orthorhombic Hf0.5Zr0.5O2(100) on amorphous SiO2, O vacancy (charge 0; 5.9 Å into the orthorhombic Hf0.5Zr0.5O2 from the interface; nearest its centre are Zr at 2.0 Å, Zr at 2.1 Å and Hf at 2.1 Å) in a stack by PBEsol on HSE06 geometries (remark: atoms' shifts narrowly missed their lab check; one small model of the interface; the alloy is an ordered stand-in) → initial-state Hf 4f BE with the defect minus that without it, for one atom 3.4 Å from the defect center -0.07 eV, initial-state O 1s BE with the defect minus that without it, for one atom 3.5 Å from the defect center 0.02 eV